{"formula": "CsMgAuS2", "sg": "Cmme", "xc": "HSE06 hybrid DFT", "calculated min. direct gap [eV]": 3.041}
{"formula": "Ca5TeSe4", "sg": "Immm", "case": "at 0.5 GPa", "xc": "r2SCAN meta-GGA", "mean atomic volume [Å^3/atom]": 27.1}
{"formula": "orthorhombic Pb2Sn2SSe2Te", "sg": "Pmm2", "xc": "rev-vdW-DF2", "mean atomic volume [Å^3/atom]": 30.8}
{"formula": "tetragonal HgNaFrS2", "sg": "I-4m2", "xc": "TPSS", "calculated E_gap [eV]": 0.91}